PBE0-D3(BJ) predicts that gaseous Si(OMe)3(OSiMe3) has a molecular dipole of 0.68 D, a highest occupied molecular orbital eigenvalue, ε<sub>HOMO</sub> of -7.96 eV, a calculated E<sub>LUMO</sub> − E<sub>HOMO</sub> of 7.71 eV, an E<sub>ZPE</sub> of 644.0 kJ/mol, a S⦵(298 K) of 600 J/(mol K) and a harmonic wavenumber of the strongest infrared band of 1084 cm^-1.
scalar-relativistic r²SCAN gives the isolated neutral Ne–Os diatomic system (for the lowest state found, signed by the polarity of the osmium end) a μ(R = 0.25 Å) of 0.79 D, a μ(R = 0.3 Å) of 0.36 D, a μ(R = 0.35 Å) of -0.35 D, a μ(R = 0.4 Å) of -0.99 D, a μ(R = 0.45 Å) of -2.18 D and a μ(R = 0.5 Å) of -4.14 D.
scalar-relativistic r²SCAN gives the isolated neutral Ne–Nb diatomic system (for the lowest state found, signed by the polarity of the niobium end) a μ(R = 0.5 Å) of -4.10 D, a μ(R = 0.6 Å) of 0.66 D, a μ(R = 0.7 Å) of 0.94 D, a μ(R = 0.8 Å) of 0.12 D, a μ(R = 0.9 Å) of -1.05 D and a μ(R = 1 Å) of -1.75 D.
ωB97M-V without VV10//ωB97X-D3(BJ) gives gaseous Al(NEtMe2) (name: (ethyldimethylamine)aluminium) a μ<sub>tot</sub> of 4.95 D.
ωB97M-V without VV10//ωB97X-D3(BJ) predicts that gaseous HI (name: hydrogen iodide) has a μ<sub>tot</sub> of 0.46 D.
scalar-relativistic r²SCAN predicts that an isolated pair of neutral Zr and Ag atoms (lowest electronic state found, positive if the Ag end is positive) has a μ(R = 1.3 Å) of -5.75 D, a μ(R = 1.4 Å) of -3.67 D, a μ(R = 1.5 Å) of -3.57 D, a μ(R = 1.6 Å) of -1.18 D, a μ(R = 1.8 Å) of -2.31 D and a μ(R = 2 Å) of -2.00 D.
rev-vdW-DF2 predicts that gaseous Co3(CO)9Se (from the crystal with space group P-1, 2 formula units per primitive cell) has a total dipole moment μ<sub>tot</sub> of 1.19 D, a Co-C bond length (avg.) of 1.783 Å, a Co-Se bond length (avg.) of 2.285 Å and a mean bridged Co-Co distance of 2.649 Å.
PBE0-D3(BJ) predicts that gaseous ZrCl3(NC4H8) (NC4H8: pyrrolidino) has a molecular dipole of 3.99 D, a highest occupied molecular orbital eigenvalue, ε<sub>HOMO</sub> of -7.38 eV, a calculated E<sub>LUMO</sub> − E<sub>HOMO</sub> of 5.42 eV, an E<sub>ZPE</sub> of 321.8 kJ/mol, a S⦵(298 K) of 474 J/(mol K) and a harmonic wavenumber of the strongest infrared band of 1014 cm^-1.
PBE0-D3(BJ) predicts that gaseous Nb(NtBu)I3 has a molecular dipole of 2.90 D, a highest occupied molecular orbital eigenvalue, ε<sub>HOMO</sub> of -7.45 eV, a calculated E<sub>LUMO</sub> − E<sub>HOMO</sub> of 4.55 eV, an E<sub>ZPE</sub> of 338.2 kJ/mol, a S⦵(298 K) of 518 J/(mol K) and a harmonic wavenumber of the strongest infrared band of 1303 cm^-1.
scalar-relativistic r²SCAN predicts that an isolated pair of neutral He and Ba atoms (lowest electronic state found, positive if the Ba end is positive) has a μ(R = 0.35 Å) of 2.56 D, a μ(R = 0.4 Å) of 3.05 D, a μ(R = 0.45 Å) of 3.13 D, a μ(R = 0.5 Å) of 0.94 D, a μ(R = 0.6 Å) of 0.20 D and a μ(R = 0.7 Å) of 0.24 D.
PBE0-D3(BJ) predicts that gaseous TeCl(OH) has a molecular dipole of 2.04 D, a highest occupied molecular orbital eigenvalue, ε<sub>HOMO</sub> of -6.46 eV, a calculated E<sub>LUMO</sub> − E<sub>HOMO</sub> of 4.20 eV, an E<sub>ZPE</sub> of 38.9 kJ/mol, a S⦵(298 K) of 308 J/(mol K) and a harmonic wavenumber of the strongest infrared band of 3865 cm^-1.
ωB97X-D3(BJ) predicts that gaseous IrCl(CO)4 has a μ<sub>tot</sub> of 3.77 D.
ωB97X-D3(BJ) predicts that gaseous Ru(C2H5)(SiH3)2Cp(CO) has a μ<sub>tot</sub> of 4.39 D.
ωB97X-D3(BJ) gives gaseous Mo(OSi(NH2)3)(CO)2(NO) a μ<sub>tot</sub> of 5.44 D.
ωB97M-V without VV10//ωB97X-D3(BJ) predicts that gaseous BiF2 (name: bismuth difluoride) has a μ<sub>tot</sub> of 4.37 D.
PBE0-D3(BJ) predicts that gaseous BH2(vinyl) has a molecular dipole of 1.33 D, a highest occupied molecular orbital eigenvalue, ε<sub>HOMO</sub> of -8.51 eV, a calculated E<sub>LUMO</sub> − E<sub>HOMO</sub> of 6.41 eV, an E<sub>ZPE</sub> of 164.7 kJ/mol, a S⦵(298 K) of 265 J/(mol K) and a harmonic wavenumber of the strongest infrared band of 2653 cm^-1.